crystal, symmetry, system, method, remark, result
P42/mnm TaO2(100) on Cmc21 Rb2Se3(110), -, -, r2SCAN+rVV10, -, d_min (film–substrate) 2.52 Å; interface dipole Δ 0.715 eV
D022 NbGa3(101) on a hexagonal CdSe(11-20) substrate, -, -, r2SCAN+rVV10, -, d_min (film–substrate) 2.46 Å; interface dipole Δ 0.109 eV
Pmn21 Cu2ZnSiS4(010) on Fm-3m PbS(111), -, -, r2SCAN+rVV10, -, work of separation W_sep 0.237 J/m2; d_min (film–substrate) 3.20 Å; interface dipole Δ 0.111 eV
HfPd on amorphous ZrO2, -, -, r2SCAN meta-GGA, a learned potential made the glass, work function of the metal surface exposed by separating the interface 3.69 eV; unrelaxed work of adhesion 3.54 J/m2
Fm-3m NaBr(100) on Pm-3m KMnF3(100), -, -, r2SCAN+rVV10 with HSE06 band edges, -, valence band offset ΔEv (positive if lower in KMnF3) 0.113 eV; conduction band offset ΔEc (positive if lower in KMnF3) 0.374 eV
cubic HfN(100) on a tetragonal AlGaAs2(112) [zincblende (110)] substrate, -, -, r2SCAN+rVV10, -, d_min (film–substrate) 2.65 Å; interface dipole Δ -2.88 eV
WC-type MoP(10-11) on an orthorhombic W2C(101) substrate, -, -, r2SCAN+rVV10, -, work of separation W_sep 4.19 J/m2; d_min (film–substrate) 2.20 Å; work function difference (MoP minus W2C) -0.0680 eV
orthorhombic Ag2BaSnS4(010) on a hexagonal BaAgP(0001) substrate, -, -, r2SCAN+rVV10, -, work of separation W_sep 0.720 J/m2; d_min (film–substrate) 3.18 Å; interface dipole Δ 2.76 eV
"fcc Ag(100) on an orthorhombic As2O5(100) substrate, fit 2", -, -, r2SCAN+rVV10, -, d_min (film–substrate) 2.33 Å; interface dipole Δ -1.74 eV
Sc7SiS5, Cmcm, -, r2SCAN meta-GGA, -, work of adhesion Wad on Mg(0001) (r2SCAN) 0.98 J/m2; adhesion-to-cohesion ratio for contact with magnesium (0001) at the r²SCAN level 0.805
Ta2Bi2CaO9, Cmc21, "partner: Ag(001), face: (1 1 0)", r2SCAN+rVV10, -, r2SCAN+rVV10 work of adhesion Wad with Ag(001) 0.64 J/m2; adhesion-to-cohesion ratio for contact with silver (001) at the r²SCAN-rVV10 level 0.25; Ag(001) interface energy σ_int from r2SCAN+rVV10 1.97 J/m2
Fm-3m Au(110) on Cm InGa3N4(010) [wurtzite (11-20)], -, -, r2SCAN+rVV10 with HSE06 band edges, this method failed a lab check: a barrier's change between two metals on one substrate, electron injection barrier 0.618 eV; hole injection barrier 1.57 eV